Simulation summary

[ωB97M-V//ωB97X-D3(BJ)] gaseous Mo(NtBu)2, name: bis(tert-butylimido)molybdenum (remark: the singlet is spin-contaminated, so the true gap may differ much; a ground state's spin is unsure): ΔE_elec(singlet − triplet) = 0.03 eV
[r2SCAN] CuAu-type GaInAs2, carbon-hydrogen pair (C_As–H_i), 0 charge state, (001) monolayer superlattice of In and Ga planes approximating the largely random alloy (remark: such values missed their lab check; one k-point can split like atoms by about 0.3 eV): initial-state As 3d core-level binding-energy shift relative to the perfect crystal, averaged over 2 atoms 3.8 Å from the defect center = -0.06 eV, initial-state As 3d core-level binding-energy shift relative to the perfect crystal, averaged over 2 atoms 3.9 Å from the defect center = 0.21 eV, initial-state As 3d core-level binding-energy shift relative to the perfect crystal, averaged over 2 atoms 4.1 Å from the defect center = -0.03 eV, initial-state As 3d ΔBE referenced to the defect-free host (1 atom, distance to defect center 4.2 Å, algebraic minimum over 2 nonequivalent sites at that distance) = -0.14 eV, initial-state As 3d core-level binding energy shift relative to the pristine crystal for an atom 4.2 Å from the defect center (higher value of 2 inequivalent site types at that distance) = 0.16 eV, initial-state As 3d core-level binding-energy shift relative to the perfect crystal, averaged over 2 atoms 4.5 Å from the defect center = -0.13 eV
[RPBE-D3//r2SCAN+rVV10] phenol adsorbed on bare α-Al2O3(0001), molecular adsorption, coverage 0.73 nm⁻²: binding energy to the surface (negative if bound) = -1.50 eV
[r2SCAN with HSE06 band edges + a hydrogenic model with r2SCAN's band mass] cubic BAs (F-43m), Si on As's site, in the growth that favours it most, with chemical potentials relative to the elements of -0.33 eV for Si and 0 eV for As (remark: not checked against measurements): defect formation energy at the valence band maximum (q = 0) = 1.40 eV
[r2SCAN] body-centered cubic elemental sodium: lattice parameter a = 4.222 angstrom [experiment: a = 4.28 Å]
[ωB97M-V//ωB97X-D3(BJ)] gas-phase dissociative electron attachment e⁻ + HfH(vinyl)3 → HfH(vinyl)2⁻ (rearranged) + C2H3 (remark: not checked against measurements): thermochemical threshold at 0 K = 3.17 eV
[LAK on r2SCAN geometries] low-density a-InGaZnO4 (ρ = 4.75 g/cm³), Zn atom (neighbours O at 1.81, 1.83 and 2.15 Å; nearest metal Ga at 3.22 Å; 4.5 Å from the defect) at an O vacancy (charge +1; the missing O was bonded to 3 In and 1 Ga; nearest metals In at 2.3 Å, Ga at 2.3 Å, In at 2.4 Å, In at 2.5 Å and In at 3.6 Å) (remark: a learned potential made the glass; this form is never the stable one in HSE06): s-projected atomic spin population (PAW sphere) = -0.002 electrons, atomic p spin population (PAW sphere) = -0.002 electrons, d-projected spin population within the atomic PAW sphere = 0.003 electrons
[scalar-relativistic LDA] isolated neutral Ge–W atom pair, state: lowest found, energy reference: free atoms (remark: not checked against measurements; lacks spin-orbit coupling, which matters here): potential energy of interaction with the atoms 1.6 Å apart = 8.076 eV, potential energy of interaction with the atoms 1.8 Å apart = 0.361 eV, potential energy of interaction with the atoms 2 Å apart = -2.800 eV, potential energy of interaction with the atoms 2.2 Å apart = -3.757 eV
[r2SCAN-D4//ωB97X-D3(BJ)] gas-phase ion-pair formation e⁻ + EtC≡CEt → CH3CHCCCH2CH3⁺ + H⁻ + e⁻, parent molecule: 3-hexyne (remark: not checked against measurements): thermochemical threshold at 0 K = 9.83 eV
[transition-state theory with Eckart tunneling on PW6B95-D3(BJ)//ωB97X-D3(BJ)] the gas-phase abstraction AlH(CH3)2 + CH3 → Al(CH3)2 + CH4: log₁₀[k_∞(100 °C)/(cm³ molec⁻¹ s⁻¹)] = -13.4, log₁₀[k_∞(200 °C)/(cm³ molec⁻¹ s⁻¹)] = -13.4, log₁₀[k_∞(300 °C)/(cm³ molec⁻¹ s⁻¹)] = -13.3, log₁₀[k_∞(400 °C)/(cm³ molec⁻¹ s⁻¹)] = -13.2
[PBEsol] Mg and Hf co-doped wurtzite GaN (16.7% and 16.7% of cation sites, respectively), zero pressure, one Ga32Mg8Hf8N48 SQS (remark: not checked against measurements): lattice parameter a = 3.282 angstrom, lattice parameter c = 5.218 angstrom
[a mean-field microkinetic model on rev-vdW-DF2 (worse than guessing on published processes)] thermal ALD of MoSi2 on Si-terminated tetragonal MoSi2(112) from Mo(N(CH3)2)4, then SiH3CH3, doses: 10 Pa for 2 s then 100 Pa for 10 s, with 5 s purges (remark: this model missed its lab check; growth from the precursor alone may be false; the model has no sink for the precursor's carbon, so any that stays limits growth; saturation is unsure, as dense layers rebuild the surface; no growth of MoSi2, with solid SiC favoured; that may be false, as this functional puts deposition too far uphill): net Mo growth per cycle at 100 °C = 0.00 atoms/nm², net Si growth per cycle at 100 °C = 0.00 atoms/nm²